We ran hybrid DFT (HSE06) on Mg$_3$Sb$_4$S$_9$ in C2/m, no. 12 and found that its theoretical least direct gap is 1.42 eV.
We ran r2SCAN+rVV10 on Nb$_3$VSe$_8$ (niobium vanadium selenide) in R3m, no. 160 and found that its volume is 22.1 Å³/atom.